Calculated properties

* 4H-CSi [P6_3mc], C interstitial next to vanadium replacing Si, 4H host, nearly Cs-symmetric S = 1/2 center at the silicon k site, net charge 0: HSE06 hybrid DFT combined contribution of all carbon atoms to the net spin magnetisation 0.12 electrons, combined contribution of all silicon atoms to the net spin magnetisation 0.11 electrons, combined contribution of all vanadium atoms to the net spin magnetisation 0.77 electrons